First-principles data

TiSnPtSe6 (R3) was studied in r2SCAN+D3(BJ), where its ΔEf equals -0.67 eV/atom.
trigonal LiTaO2 (P3m1) (P3m1 site ordering, fraction of unlike pairs = 25%) was studied in PBEsol, where its ΔEf equals -1.92 eV/atom.
Within PBEsol, hexagonal KCdGeO3F (P-6m2) is found to have a ΔEf of -1.46 eV/atom.
rhombohedral Sc3Ru4Zn (R-3m) was studied in PBEsol, where its ΔEf equals -0.33 eV/atom.
Within vdW-DF-cx, trigonal MnAs2Se2 (P-3m1) is found to have a ΔEf of -0.07 eV/atom.
Within PBEsol, CdMg4Se3Te2 (Cm) is found to have a ΔEf of -0.95 eV/atom.
Within vdW-DF-cx, trigonal SrMnF6 (P312) (remark: doubtful: it includes the strain energy of another functional's geometry) is found to have a ΔEf of -3.14 eV/atom.
trigonal ordered Cd0.375Hg0.25Zn0.375S (P3m1) was studied in r2SCAN, where its ΔEf equals -0.68 eV/atom.
Within r2SCAN, tetragonal Sc2AuAl (P4/mmm) is found to have a ΔEf of -0.67 eV/atom.
trigonal In4Al2Sb3As3 (P3m1) was studied in PBEsol, where its ΔEf equals -0.13 eV/atom.
monoclinic ordered Al0.5In0.5N (P21/m) was studied in RPA@r2SCAN, where its ΔEf equals 0.22 eV/atom.
rhombohedral CdHfF6 (R-3) was studied in r2SCAN, where its ΔEf equals -3.51 eV/atom.
TaV3Pt4 (Pmm2) was studied in rSCAN (remark: doubtful: it includes the strain energy of another functional's geometry), where its ΔEf equals -0.50 eV/atom.
Hf2VWC4 (C2/m) was studied in LAK (remark: doubtful: it includes the strain energy of another functional's geometry), where its ΔEf equals -0.61 eV/atom.
Within SCAN+rVV10, trigonal In5SbTe9 (P31m) is found to have a ΔEf of -0.25 eV/atom.
Within PBEsol, rhombohedral ordered In0.8Ga0.2P0.2Sb0.8 (R3m) is found to have a ΔEf of -0.03 eV/atom.